crystal, space group, method, remark, bulk modulus [GPa], lab value
AlCuNi, P3m1, EAM (force field), doubtful: it relaxed to a cell whose proportions differ from the given one's by over 8%, 67, -
zincblende BN, -, MACE-MPA-0 (machine-learned potential), -, 351, "bulk modulus 400 GPa (zinc blende, 300 K, adiabatic, derived from elastic constants)"
ordered GeSe0.75S0.25, Pm-3m, GGA-PBE, -, 59, -
TiN, -, DFT-LDA, -, 321, bulk modulus 318 GPa (rock-salt)